r²SCAN on HSE06 geometries predicts that C on O's site next to Zr on Hf's site in monoclinic HfO2 in P21/c (charge -1, spin 1/2, on the O site with 4 Hf at a mean 2.20 Å, about C1 symmetry, nucleus: Hf with 6 O at 2.04 to 2.27 Å and 1 C at 2.27 Å, 2.27 Å from the atom with the most spin) (remark: this charge is never the stable one; the isotropic part lacks core polarization) has an isotropic ¹⁷⁷Hf hyperfine coupling a of 117 MHz and an axial ¹⁷⁷Hf hyperfine coupling b (A∥ = a + 2b) of 16.2 MHz. r²SCAN on HSE06 geometries predicts that oxygen-site fluorine adjacent to hafnium-site lanthanum (F_O–La_Hf) in hafnium(IV) silicate in I4₁/amd (charge -1, spin 1/2, about Cs symmetry, nucleus: Hf with 7 O at 2.07 to 2.22 Å and 1 F at 2.37 Å, 3.31 Å from the atom with the most spin) (remark: this charge is never the stable one; the isotropic part lacks core polarization) has an isotropic ¹⁷⁷Hf hyperfine coupling a of 11.4 MHz and an axial ¹⁷⁷Hf hyperfine coupling b (A∥ = a + 2b) of 1.08 MHz. PBEsol on HSE06 geometries gives oxygen-site carbon adjacent to oxygen-site carbon (C_O–C_O) in hafnium zirconate in Pc (polar orthorhombic phase, Hf and Zr in alternate (001) planes, charge -1, spin 1/2, on the O site with 2 Hf and 2 Zr at a mean 2.19 Å and the O site with 2 Hf and 2 Zr at a mean 2.19 Å, about C1 symmetry, nucleus: Hf with 6 O at 2.04 to 2.42 Å and 1 C at 2.56 Å, 2.56 Å from the atom with the most spin) (remark: hardly checked against measurements for such a metal; this charge is never the stable one; the orbital term is left out, and may be large; the isotropic part lacks core polarization) an isotropic ¹⁷⁷Hf hyperfine coupling a of 41.1 MHz and an axial ¹⁷⁷Hf hyperfine coupling b (A∥ = a + 2b) of 5.57 MHz.